Calculated properties

monoclinic PtInS4 [P21/m]; r²SCAN+rVV10; density: 5.60 g/cm³; energy above competing phases: 29 meV/atom; cohesive energy: 4.03 eV/atom